Calculated properties

PET-OMAD-S (machine-learned potential) run on CuHf₂ZrN (#123) finished: cell volume per atom = 16 Å³/atom